DFT results

Task: estimate the SevenNet-0 (machine-learned potential) result for a Si substitutional on Bi (site 3 of 4) in Bi₄I₃Br [Cm] (1 in 12) (remark: doubtful: it includes the strain energy of another functional's geometry).
Answer: ΔE_sub 1.3 eV

Task: estimate the vdW-DF result for N substituting for O (3-fold site) in K3NbO8 [I-42m] (1 in 16) (remark: doubtful: it includes the strain energy of another functional's geometry).
Answer: ΔE_sub 2.5 eV

Q: What does PBE+D3(BJ) give for an In substitutional on Si in orthorhombic SiS₂ (1 in 16)?
A: The ΔE_sub is 2.2 eV.

Task: estimate the DFT (PBE) result for Zn substituting for Ga in CuGaSSe [I212121] (1 in 8).
Answer: ΔE_sub 0.2 eV

Task: estimate the RPBE+D3 result for a Bi substitutional on Si (6-fold site) in gamma-Si₃N₄ [Fd3̄m] (1 in 12) (remark: doubtful: it includes the strain energy of another functional's geometry).
Answer: ΔE_sub 9.3 eV

Q: What does DFT (PBE) give for a Pb substitutional on Nb in NbMoN₂ [P6₃/mmc] (1 in 8)?
A: The ΔE_sub is 5.4 eV.

Q: What does PBE+rVV10L give for a Hf substitutional on Zr in Zr₂TiN₃ [P3̄m1] (1 in 8) (remark: doubtful: it includes the strain energy of another functional's geometry)?
A: The ΔE_sub is -0.1 eV.

Task: estimate the DFT-LDA result for a Ga substitutional on Al in Al₂Cu [P3̄m1] (under +2% of biaxial strain in the (0001) plane ({111} on the underlying cubic axes), 1 in 18) (remark: doubtful: it includes the strain energy of another functional's geometry).
Answer: ΔE_sub 0.1 eV

Task: estimate the DFT-LDA result for a Nb substitutional on Zr in HfZrN [Pmn2₁] (1 in 8) (remark: doubtful: it includes the strain energy of another functional's geometry).
Answer: ΔE_sub 0.5 eV

Task: estimate the MACE-MPA-0+D3(BJ) (machine-learned potential) result for a Sn substitutional on Bi (next to 6 S) in Bi₂Sb₂S₃Te₃ [Cm] (1 in 6).
Answer: ΔE_sub 0.0 eV

Task: estimate the MACE-MPA-0 (machine-learned potential) result for an As substitutional on Ge (site 5 of 5) in Ge₅Si₃ [P3m1] (1 in 20).
Answer: ΔE_sub 0.0 eV

Task: estimate the PET-OMat-S (machine-learned potential) result for a B substitutional on Zn in Mg₃Zn₂O₅ [Immm] (1 in 10).
Answer: ΔE_sub 1.0 eV

Q: What does SevenNet-0 (machine-learned potential) give for O substituting for N (site 3 of 4) in Ge2SiN4 [P21/m] (1 in 16)?
A: The ΔE_sub is -1.3 eV.

Task: estimate the MACE-MPA-0 (machine-learned potential) result for a Nb substitutional on Ti in TiTaSi₂ [Immm] (1 in 8).
Answer: ΔE_sub 0.4 eV

Q: What does PET-OMAD-S (machine-learned potential) give for a Cd substitutional on Na in Na₂CaOF₂ [P4/mmm] (1 in 8)?
A: The ΔE_sub is 2.0 eV.

Q: What does DFT (r2SCAN) give for a Si substitutional on Al in AlBN₂ [P4̄m2] (1 in 8)?
A: The ΔE_sub is 2.4 eV.